DFT results

Compound & Space group & System & Theory & Half the trace of the surface stress tensor (tensile positive) [N/m] \\
\hline
cubic Y-Ni-Pb compound Y$_{12}$Ni$_{6}$Pb(100) surface & Im-3 & outermost layer Ni, subsurface 4 Y and Y$_{4}$Ni$_{4}$Pb & r2SCAN & 0.5 \\
tetragonal La$_{2}$PS(100) surface & P4/mmm & outermost layer a half-occupied layer of LaP, subsurface LaS & r²SCAN+rVV10 & 0.7 \\
ZrAuZn4 & P6/mmm & (0001) surface, ending in half a plane of Au over 2 Zn & r2SCAN & -0.7 \\
orthorhombic Ba-Sn compound Ba$_{3}$Sn$_{5}$(001) surface & Cmcm & outermost layer a half-occupied layer of Ba, subsurface Sn & r2SCAN & 0.5 \\
orthorhombic zirconium iron phosphide (ZrFeP) & Pnma & (101)-oriented surface, outermost layer ZrP, subsurface Zr & r2SCAN & 1.4 \\
monoclinic niobium oxide (NbO$_{2}$) & C2/m & (100)-oriented surface, outermost layer O, subsurface Nb & r2SCAN & -0.9 \\
monoclinic scandium sulfide (Sc$_{2}$S$_{3}$) & C2/m & (010)-oriented surface, outermost layer ScS$_{2}$, subsurface Sc$_{2}$S$_{2}$ & r2SCAN & -0.1 \\
Ca2LaCu6 & P6/mmm & (0001) surface, ending in half a plane of Ca2La over 6 Cu & r2SCAN & 0.5 \\